transition-state theory on rev-vdW-DF2//r²SCAN+rVV10 gives dicarbonyl(methylcyclopentadienyl)(nitrosyl)molybdenum adsorbed on a full inhibitor layer of butanethiol (bound by BuSH → C4H9* + S* + ½ H2; 2.7 per nm²), less one molecule per cell, on bare W(110) (1.48 nm² cell) (remark: not checked against measurements; with estimated vibrations) an Arrhenius desorption activation energy of the intact molecule at 250 °C of 0.77 eV, a log10(k_des/s⁻¹) for molecular desorption at 150 °C of 8.7, a log10(k_des/s⁻¹) for molecular desorption at 250 °C of 10.5 and a log10(k_des/s⁻¹) for molecular desorption at 350 °C of 11.6.
transition-state theory on optB88-vdW//r²SCAN+rVV10 predicts that MoCl5 adsorbed on bare WC(0001), ending in W (0.88 nm² cell) (remark: not checked against measurements; a lower, reacted state exists; the adsorbed molecule has a nearly broken bond) has an Arrhenius desorption activation energy of the intact molecule at 250 °C of 5.73 eV, a log10(k_des/s⁻¹) for molecular desorption at 150 °C of -49.5, a log10(k_des/s⁻¹) for molecular desorption at 250 °C of -36.4, a log10(k_des/s⁻¹) for molecular desorption at 350 °C of -27.6 and a log10(k_des/s⁻¹) for molecular desorption at 450 °C of -21.2.
transition-state theory on optB88-vdW//r²SCAN+rVV10 gives Si2Cl6 adsorbed on Cu (111), bare (surface cell area 0.88 nm²) (remark: not checked against measurements; a lower, reacted state exists) an Arrhenius desorption activation energy of the intact molecule at 250 °C of 0.57 eV, a log10(k_des/s⁻¹) for molecular desorption at 150 °C of 10.2, a log10(k_des/s⁻¹) for molecular desorption at 250 °C of 11.5, a log10(k_des/s⁻¹) for molecular desorption at 350 °C of 12.3 and a log10(k_des/s⁻¹) for molecular desorption at 450 °C of 12.9.
transition-state theory on HSE06-D3(BJ)//r²SCAN+rVV10 gives acetic acid adsorbed on amorphous Al2O3 with 7.2×10¹⁴ OH/cm² (surface cell area 1.11 nm²) (remark: not checked against measurements; includes a surface proton's move; one patch of a glass that a learned potential made; the slab has a lower form) an Arrhenius desorption activation energy of the intact molecule at 250 °C of 1.36 eV, a log10(k_des/s⁻¹) for molecular desorption at 150 °C of 2.2, a log10(k_des/s⁻¹) for molecular desorption at 250 °C of 5.3, a log10(k_des/s⁻¹) for molecular desorption at 350 °C of 7.4 and a log10(k_des/s⁻¹) for molecular desorption at 450 °C of 8.9.
transition-state theory on rev-vdW-DF2//r²SCAN+rVV10 gives bis(ethylcyclopentadienyl)ruthenium adsorbed on a full inhibitor layer of trichloro(propyl)silane (bound by Si(nPr)Cl3 + H* → SiC3H7Cl2* + HCl; 2.6 per nm²), less one molecule per cell, on non-crystalline Si3N4 with 4.3 surface NH2 and 4.3 surface NH per square nanometer (surface cell area 1.16 nm²) (remark: not checked against measurements; one patch of a glass that a learned potential made; the slab has a lower form; with estimated vibrations) an Arrhenius desorption activation energy of the intact molecule at 250 °C of 0.56 eV, a log10(k_des/s⁻¹) for molecular desorption at 150 °C of 11.5 and a log10(k_des/s⁻¹) for molecular desorption at 250 °C of 12.8.
transition-state theory on rev-vdW-DF2//r²SCAN+rVV10 gives MoCl5 adsorbed on a full inhibitor layer of HCOOH (bound by HCOOH → CHO2* + ½ H2; 5.6 per nm²) on clean TiN(100) surface (surface cell area 1.78 nm²) (remark: not checked against measurements; each molecule is taken to wait as the bound ion; the adsorbed precursor is ionized, so this holds only at about one per cell; with estimated vibrations) an Arrhenius desorption activation energy of the intact molecule at 400 °C of 0.97 eV, a log10(k_des/s⁻¹) for molecular desorption at 250 °C of 7.5, a log10(k_des/s⁻¹) for molecular desorption at 400 °C of 9.6 and a log10(k_des/s⁻¹) for molecular desorption at 550 °C of 10.9.
transition-state theory on r²SCAN+rVV10 predicts that bis(ethylcyclopentadienyl)ruthenium adsorbed on a full inhibitor layer of hexafluoroacetylacetone (enol) (bound by Hhfac → C5HO2F6* + ½ H2; 2.5 per nm²) on bare Ru(0001) (1.57 nm² cell) (remark: not checked against measurements; with estimated vibrations) has an Arrhenius desorption activation energy of the intact molecule at 250 °C of 0.63 eV, a log10 of the pre-exponential factor for molecular desorption in s⁻¹ at 250 °C of 18.2, a log10(k_des/s⁻¹) for molecular desorption at 150 °C of 10.7 and a log10(k_des/s⁻¹) for molecular desorption at 250 °C of 12.2.
transition-state theory on optB88-vdW//r²SCAN+rVV10 predicts that TiI4 adsorbed on methylated amorphous SiO2 with 2.8 Si-CH3/nm² and 1.4 OH/nm² (model of SiOCH) (surface cell area 1.45 nm²) (remark: not checked against measurements; one patch of a glass that a learned potential made; the slab may have a lower form) has an Arrhenius desorption activation energy of the intact molecule at 250 °C of 0.68 eV, a log10(k_des/s⁻¹) for molecular desorption at 150 °C of 9.2, a log10(k_des/s⁻¹) for molecular desorption at 250 °C of 10.8, a log10(k_des/s⁻¹) for molecular desorption at 350 °C of 11.8 and a log10(k_des/s⁻¹) for molecular desorption at 450 °C of 12.5.
transition-state theory on r²SCAN+rVV10 predicts that HfCl4 adsorbed on a full inhibitor layer of (dimethylamino)trimethylsilane (bound by SiMe3(NMe2) + H* → SiC3H9* + C2H7N; 2.5 per nm²) on amorphous HfO2 with 6.7×10¹⁴ OH/cm² (surface cell area 1.19 nm²) (remark: not checked against measurements; one patch of a glass that a learned potential made; with estimated vibrations) has an Arrhenius desorption activation energy of the intact molecule at 250 °C of 1.26 eV, a log10 of the pre-exponential factor for molecular desorption in s⁻¹ at 250 °C of 18.9, a log10(k_des/s⁻¹) for molecular desorption at 150 °C of 3.9, a log10(k_des/s⁻¹) for molecular desorption at 250 °C of 6.8 and a log10(k_des/s⁻¹) for molecular desorption at 350 °C of 8.7.
transition-state theory on r²SCAN+rVV10 gives MoCl5 adsorbed on a full inhibitor layer of acetic acid (bound by AcOH + OH* → C2H3O2* + H2O; 4.1 per nm²), less one molecule per cell, on amorphous TiO2 with 4.1×10¹⁴ OH/cm² (surface cell area 1.46 nm²) (remark: not checked against measurements; one patch of a glass that a learned potential made; with estimated vibrations) an Arrhenius desorption activation energy of the intact molecule at 400 °C of 1.13 eV, a log10 of the pre-exponential factor for molecular desorption in s⁻¹ at 400 °C of 18.6, a log10(k_des/s⁻¹) for molecular desorption at 250 °C of 7.6, a log10(k_des/s⁻¹) for molecular desorption at 400 °C of 10.1 and a log10(k_des/s⁻¹) for molecular desorption at 550 °C of 11.6.
transition-state theory on HSE06-D3(BJ)//r²SCAN+rVV10 predicts that MoOCl4 adsorbed on amorphous Si2N2O surface terminated with 1.7 NH2, 3.4 OH and 3.4 NH groups per nm² (surface cell area 1.18 nm²) (remark: not checked against measurements; one patch of a glass that a learned potential made; the slab has a lower form) has an Arrhenius desorption activation energy of the intact molecule at 250 °C of 1.14 eV, a log10(k_des/s⁻¹) for molecular desorption at 150 °C of 3.5, a log10(k_des/s⁻¹) for molecular desorption at 250 °C of 6.2, a log10(k_des/s⁻¹) for molecular desorption at 350 °C of 7.9 and a log10(k_des/s⁻¹) for molecular desorption at 450 °C of 9.1.
transition-state theory on rev-vdW-DF2//r²SCAN+rVV10 gives tetraisopropoxohafnium adsorbed on amorphous MoO3 slab with a surface OH density of 4.1 per nm², modeling the native oxide on molybdenum (surface cell area 1.46 nm²) (remark: not checked against measurements; includes a rearrangement of the surface; one patch of a glass that a learned potential made) an Arrhenius desorption activation energy of the intact molecule at 250 °C of 1.58 eV, a log10(k_des/s⁻¹) for molecular desorption at 150 °C of 2.9, a log10(k_des/s⁻¹) for molecular desorption at 250 °C of 6.6, a log10(k_des/s⁻¹) for molecular desorption at 350 °C of 9.0 and a log10(k_des/s⁻¹) for molecular desorption at 450 °C of 10.7.
transition-state theory on rev-vdW-DF2//r²SCAN+rVV10 gives bis(cyclopentadienyl)dihydridomolybdenum adsorbed on a full inhibitor layer of aniline (bound by aniline → C6H6N* + ½ H2; 2.6 per nm²) on bare Mo(110) (1.54 nm² cell) (remark: not checked against measurements; with estimated vibrations) an Arrhenius desorption activation energy of the intact molecule at 250 °C of 0.57 eV, a log10(k_des/s⁻¹) for molecular desorption at 150 °C of 10.2, a log10(k_des/s⁻¹) for molecular desorption at 250 °C of 11.6 and a log10(k_des/s⁻¹) for molecular desorption at 350 °C of 12.4.
transition-state theory on rev-vdW-DF2//r²SCAN+rVV10 gives (benzene)(1,3-cyclohexadiene)ruthenium adsorbed on Pt (111), bare (surface cell area 1.07 nm²) (remark: this method missed its lab check on desorption; a lower, reacted state exists; its electronic state is in doubt) an Arrhenius desorption activation energy of the intact molecule at 250 °C of 1.34 eV, a log10(k_des/s⁻¹) for molecular desorption at 150 °C of 2.7, a log10(k_des/s⁻¹) for molecular desorption at 250 °C of 5.8, a log10(k_des/s⁻¹) for molecular desorption at 350 °C of 7.9 and a log10(k_des/s⁻¹) for molecular desorption at 450 °C of 9.3.
transition-state theory on optB88-vdW//r²SCAN+rVV10 predicts that MoO2Cl2 adsorbed on a full inhibitor layer of bis(dimethylamino)dimethylsilane (bound by SiMe2(NMe2)2 + 2 H* → SiC4H13N* + C2H7N; 2.0 per nm²), less one molecule per cell, on OH-terminated a-WO3 (4.1 OH/nm²) as a model for tungsten native oxide (surface cell area 1.46 nm²) (remark: not checked against measurements; one patch of a glass that a learned potential made; with estimated vibrations) has an Arrhenius desorption activation energy of the intact molecule at 400 °C of 1.31 eV, a log10(k_des/s⁻¹) for molecular desorption at 250 °C of 5.2, a log10(k_des/s⁻¹) for molecular desorption at 400 °C of 8.0 and a log10(k_des/s⁻¹) for molecular desorption at 550 °C of 9.8.
transition-state theory on HSE06-D3(BJ)//r²SCAN+rVV10 gives tetrakis(dimethylamido)molybdenum adsorbed on OH-covered Cu2O(100) (5.6 bridging OH per nm²), a model for native Cu oxide (surface cell area 1.43 nm²) (remark: not checked against measurements) an Arrhenius desorption activation energy of the intact molecule at 250 °C of 1.17 eV, a log10(k_des/s⁻¹) for molecular desorption at 150 °C of 4.1, a log10(k_des/s⁻¹) for molecular desorption at 250 °C of 6.8, a log10(k_des/s⁻¹) for molecular desorption at 350 °C of 8.6 and a log10(k_des/s⁻¹) for molecular desorption at 450 °C of 9.9.